First-principles data

## Zr-doped Σ5 (001) twist grain boundary in bcc Mo, lowest-energy site, one solute atom per 0.99 nm²
r²SCAN results
nearest Mo neighbour distance from the Zr solute: 2.75 Å
q_Bader of the Zr solute: 1.30 e
volume of the Voronoi polyhedron around the Zr solute: 18.4 Å^3